Simulation summary

| formula | symmetry | system | method | remark | highest phonon wavenumber at q = 0 (without LO–TO splitting) [cm^-1] |
|---|---|---|---|---|---|
| monoclinic I4LiSc | P2/m | - | r2SCAN+D3(BJ) | without LO-TO splitting | 280 |
| cubic Cu3Ta | Pm-3m | constrained to the TaCo3 lattice | HSE06 | without LO-TO splitting | 247 |
| trigonal PtS6Zr2 | P-3m1 | +3% [1-100] uniaxial strain, lateral dimensions fixed | HSE06+D3 | without LO-TO splitting | 362 |
| monoclinic ordered NiTe0.25S0.75 | Pm | - | r2SCAN+rVV10 | without LO-TO splitting | 364 |
| monoclinic CdPbSTe | Cm | constrained to the PbGeSTe lattice | r2SCAN | without LO-TO splitting | 247 |
| monoclinic Cd3Hg3Se2Te4 | Cm | under uniaxial strain of +2.4% in the [010] direction | PBEsol | without LO-TO splitting | 174 |
| BiBr3 | C2/m | +1% biaxial strain in the (001) plane | r2SCAN+rVV10 | without LO-TO splitting | 165 |
| tetragonal N4Ti4Zr | I4/m | - | PBEsol | without LO-TO splitting | 583 |
| tetragonal CaGe2PtZn | I-4m2 | - | PBEsol | without LO-TO splitting | 252 |
| tetragonal HgNbRh2 | I4/mmm | +2% (001) biaxial strain | PBEsol | without LO-TO splitting | 178 |
| trigonal NbSe2Te2W | P3m1 | - | r2SCAN+rVV10 | without LO-TO splitting | 292 |
| tetragonal ordered Mg0.8Hg0.2Se0.2Te0.8 | I-4 | - | MACE-MPA-0 (machine-learned potential) | without LO-TO splitting | 249 |